DFT results

Task: estimate the r2SCAN result for a Zn atom (bonded to 4 O; 3.41 Å from the defect) at interstitial H (charge -1; as a hydroxyl; nearest metals Zn at 2.4 Å, Zn at 2.4 Å, Zn at 2.6 Å, Zn at 2.6 Å and Zn at 3.3 Å) in non-crystalline Ga-Zn oxide of metal composition Ga:Zn = 1:5 (remark: such values missed their lab check; a learned potential made the glass; it may ionize in a larger cell; metals trap two of the electrons, and in HSE06 such forms are almost never as stable as charge +1; includes a lasting rearrangement of the glass).
Answer: quadrupole coupling C_Q of ⁶⁷Zn 29.7 MHz and field-gradient asymmetry η 0.43

Q: What does LAK on r²SCAN geometries give for a Zn atom (bonded to 4 O at 1.88 to 2.02 Å) in InGaZnO4 (amorphous, low density, 5.53 g/cm³) (defect-free, quenched sample 6) (remark: such values missed their lab check; a learned potential made the glass)?
A: The quadrupole coupling C_Q of ⁶⁷Zn is 25.6 MHz.

Q: What does r2SCAN give for a Zn atom (bonded to 4 O; 2.41 Å from the defect) at an O vacancy (charge +2; the missing O was bonded to 2 In and 2 Zn; nearest metals In at 2.0 Å, Zn at 2.4 Å, In at 2.5 Å, Zn at 3.2 Å and Zn at 3.3 Å) in a-In–Ga–Zn–O with cation ratio In:Ga:Zn = 1:1:2 (remark: such values missed their lab check; a learned potential made the glass; includes a lasting rearrangement of the glass)?
A: The quadrupole coupling C_Q of ⁶⁷Zn is -26.4 MHz and the field-gradient asymmetry η is 0.75.

Task: estimate the HSE06 on r²SCAN geometries result for a Zn atom (bonded to 5 O; 3.62 Å from the defect) at an O vacancy holding one H (charge +1; as H on metal; the missing O was bonded to 1 Ga and 2 Zn; nearest metals Ga at 1.8 Å, Zn at 1.9 Å, Zn at 2.3 Å, Zn at 2.6 Å and Ga at 3.3 Å) in amorphous In-Ga-Zn oxide (In:Ga:Zn = 1:3:6) (remark: such values missed their lab check; a learned potential made the glass).
Answer: quadrupole coupling C_Q of ⁶⁷Zn -2.9 MHz

Q: What does HSE06 on r²SCAN geometries give for a Zn atom (bonded to 5 O at 2.00 to 2.33 Å) in non-crystalline In-Zn oxide of metal composition In:Zn = 1:2 (defect-free, quenched sample 1) (remark: such values missed their lab check; a learned potential made the glass)?
A: The quadrupole coupling C_Q of ⁶⁷Zn is 22.2 MHz.

Q: What does HSE06 on r²SCAN geometries give for a Zn atom (bonded to 4 O; 3.67 Å from the defect) at interstitial H (charge -1; as H on metal; nearest metals Zn at 1.8 Å, Zn at 1.9 Å, In at 2.1 Å, Zn at 2.9 Å and Zn at 3.0 Å) in amorphous In-Zn oxide (In:Zn = 1:3) (remark: such values missed their lab check; a learned potential made the glass; usually not the lowest form at this charge)?
A: The quadrupole coupling C_Q of ⁶⁷Zn is 20.8 MHz.

Task: estimate the r2SCAN result for a Zn atom (bonded to 3 O; to 4 O without the defect; 2.43 Å from the defect) at an O vacancy (charge 0; the missing O was bonded to 2 In and 2 Zn; nearest metals Zn at 1.6 Å, In at 1.9 Å, In at 2.2 Å, Zn at 2.4 Å and In at 3.5 Å) in a-In–Ga–Zn–O with cation ratio In:Ga:Zn = 2:1:1 (remark: such values missed their lab check; a learned potential made the glass).
Answer: quadrupole coupling C_Q of ⁶⁷Zn 56.5 MHz and field-gradient asymmetry η 0.14

Q: What does LAK on r²SCAN geometries give for a Zn atom (bonded to 5 O; 3.65 Å from the defect) at an O vacancy (charge +2; the missing O was bonded to 1 In and 2 Zn; nearest metals Zn at 2.2 Å, In at 2.6 Å, Zn at 2.9 Å, Zn at 3.2 Å and In at 3.2 Å) in a-In–Ga–Zn–O with cation ratio In:Ga:Zn = 3:1:2 (remark: such values missed their lab check; a learned potential made the glass; the sign means little, as η is near 1)?
A: The quadrupole coupling C_Q of ⁶⁷Zn is -30.7 MHz.

Task: estimate the r2SCAN result for a Zn atom (bonded to 4 O at 1.87 to 1.97 Å) in non-crystalline Ga-Zn oxide of metal composition Ga:Zn = 1:1 (defect-free, quenched sample 1) (remark: such values missed their lab check; a learned potential made the glass).
Answer: quadrupole coupling C_Q of ⁶⁷Zn -18.8 MHz and field-gradient asymmetry η 0.23

Task: estimate the HSE06 on r²SCAN geometries result for a Zn atom (with a share of the trapped electrons; neighbours O at 1.96, 2.02 and 2.04 Å; nearest metal In at 2.63 Å; 2.3 Å from the defect) at interstitial H (charge -1; as a hydroxyl; nearest metals Zn at 2.3 Å, Zn at 2.3 Å, Zn at 2.5 Å, In at 2.7 Å and In at 3.1 Å) in a-In–Ga–Zn–O with cation ratio In:Ga:Zn = 4:2:3 (remark: such values missed their lab check; a learned potential made the glass; it may ionize in a larger cell; metals trap two of the electrons, and in HSE06 such forms are almost never as stable as charge +1).
Answer: quadrupole coupling C_Q of ⁶⁷Zn 9.9 MHz and field-gradient asymmetry η 0.44

Q: What does HSE06 on r²SCAN geometries give for a Zn atom (bonded to 5 O; 2.54 Å from the defect) at interstitial H (charge -1; as H on metal; nearest metals In at 1.8 Å, Zn at 2.2 Å, Zn at 2.5 Å, Zn at 3.2 Å and In at 3.3 Å) in amorphous In-Ga-Zn oxide (In:Ga:Zn = 5:1:6) (remark: such values missed their lab check; a learned potential made the glass; usually not the lowest form at this charge)?
A: The quadrupole coupling C_Q of ⁶⁷Zn is 15.3 MHz.

Q: What does r²SCAN with semicore states give for a Zn atom (bonded to 4 O at 1.87 to 2.26 Å) in a-In–Ga–Zn–O with cation ratio In:Ga:Zn = 1:2:1 (defect-free, quenched sample 4) (remark: such values missed their lab check; a learned potential made the glass)?
A: The quadrupole coupling C_Q of ⁶⁷Zn is 41.0 MHz.